Computed values

DFT-HSE06 gives an As–B defect pair (As_Si–B_Si) in α-quartz silicon(IV) oxide (remark: the host may rearrange around As_Si–B_Si(-2)) a metastable E(2-/-) - E_VBM of 5.22 eV and a metastable E_CBM - E(2-/-) of 2.56 eV. DFT-r2SCAN predicts that an Al–Mg defect pair (Al_Hf–Mg_Hf) in m-hafnium(IV) oxide has a metastable E(3-/2-) - E_VBM of 0.99 eV. DFT-r2SCAN predicts that N on O's site in anatase TiO2 (space group I41/amd) has a metastable E(5+/6+) - E_VBM of 0.16 eV, a metastable E(4+/5+) - E_VBM of 1.37 eV, a metastable E(3+/4+) - E_VBM of 1.52 eV, a metastable E(2+/3+) - E_VBM of 1.21 eV, a metastable E(+/2+) - E_VBM of 1.79 eV and a metastable E(0/+) - E_VBM of 0.98 eV. DFT-HSE06 predicts that a substitutional W impurity at the Hf site (W_Hf) in ordered Hf0.5Zr0.5O2 (space group Pc) (alloy with ordered site occupancy) (remark: some electrons of W_Hf(-6) may be the host's own; W_Hf(-6) may not be converged; the host may rearrange around W_Hf(-6)) has a metastable E(6-/5-) - E_VBM of 5.44 eV and a metastable E_CBM - E(6-/5-) of 0.14 eV. DFT-HSE06 predicts that a Ga–Cu defect pair (Ga_Al–Cu_i) in α-aluminum(III) oxide (space group R-3c) (remark: the host may rearrange around Ga_Al–Cu_i(-1)) has a metastable E(-/0) - E_VBM of 6.30 eV and a metastable E_CBM - E(-/0) of 1.80 eV. DFT-HSE06 predicts that Al on Zr's site next to Mg on Zr's site in monoclinic ZrO2 (space group P21/c) (remark: the host may rearrange around Al_Zr–Mg_Zr(-1)) has a metastable E(2-/-) - E_VBM of 2.30 eV and a metastable E_CBM - E(2-/-) of 2.90 eV. DFT-r2SCAN gives a C–In defect pair (C_O–In_Ga) in beta-gallium sesquioxide (remark: the host may rearrange around C_O–In_Ga(+2)) a metastable E(+/2+) - E_VBM of 1.49 eV. DFT-r2SCAN predicts that a Be–vacancy defect pair (Be_Ga–Va_As) in ZB gallium monoarsenide (remark: the host may rearrange around Be_Ga–v_As(-2)) has a metastable E(2-/-) - E_VBM of 0.89 eV.